compound; space group; functional; result
strontium scandium chromium oxide Sr3ScCrO6; R-3c; r2SCAN+U; "electron mass (in the ab plane) 3.1 m_e; electron mass (along c) 1.6 m_e"
BaPd3AsP; Cmcm; r²SCAN; "absorption of a small sphere in water (400 to 700 nm) 18 μm²/μm³; absorption of a small sphere in water (700 to 1350 nm) 8.5 μm²/μm³"